According to TASK, an N dangling bond (back-bonded to two Si) near the SiO2/Si3N4 interface (in the amorphous Si3N4, 3.7 Å away from interface 2) (remark: one site in one model; a metastable level in HSE06; the glass itself may hold the carrier; the defect moves or rebonds away from this site; the same calculation in HSE06 missed its lab check) has a (+2/+1) charge transition level above the VBM of amorphous Si3N4 of 0.05 eV and a (+1/0) charge transition level above the VBM of amorphous Si3N4 of 0.08 eV. At the HSE06 level, an N dangling bond bonded to two Ga and one Al, close to the interface of Si3N4 on polar Al0.25Ga0.75N faces (d = 1.0 Å into Al0.25Ga0.75N, interface 2: N-polar Al0.25Ga0.75N(000-1)/Si3N4) (remark: one site in one model; a metastable level; the defect moves or rebonds away from this site; a nearby site is lower; a lower state of another sort isn't counted; this method failed its lab check on Si and SiC) shows a (0/-1) charge transition level above the VBM of amorphous Si3N4 of 0.59 eV and a trap depth below the conduction band of amorphous Si3N4, 0/-1 transition of 3.86 eV. At the HSE06 level, an N dangling bond (backed by two Si and one Ga) near the interface of Si3N4 on the polar faces of GaN (1.1 Å into the amorphous Si3N4 from interface 1, the Ga face, (0001), of GaN against Si3N4) (remark: one site in one model; this method missed its lab check) shows a (0/-1) charge transition level above the VBM of amorphous Si3N4 of 1.05 eV and a trap depth below the conduction band of amorphous Si3N4, 0/-1 transition of 3.39 eV. According to HSE06, missing N atom near the interface of a Si3N4 film on Si(111) (distance to interface 2 = 3.6 Å, in a-Si3N4, Si coordination number 3) (remark: one site in one model; one charge is only metastable; the glass itself may hold the carrier; includes a wider rearrangement of the stack; its rebonding leaves an atom further out short of a bond; not converged with the cell's size; this method missed its lab check) has a (+1/-1) charge transition level above the VBM of amorphous Si3N4 of 2.55 eV and a trap depth below the conduction band of amorphous Si3N4, +1/-1 transition of 1.90 eV.